{"formula": "SnGeSi3", "sg": "R3m", "case": "-1% biaxial strain in the (0001) plane", "xc": "MACE-MPA-0 (machine-learned potential)", "strain-induced change in total energy [meV per atom]": 2.018, "direction-averaged in-plane stress σip (positive for tension) [GPa]": -1.367}
{"formula": "sodium iridium oxide (Na2IrO3)", "sg": "C2/m", "case": "+0.75% strain applied along the [100] axis", "xc": "SevenNet-l3i5 (machine-learned potential)", "strain-induced change in total energy [meV per atom]": 0.264, "uniaxial stress (tension positive) [GPa]": 0.960}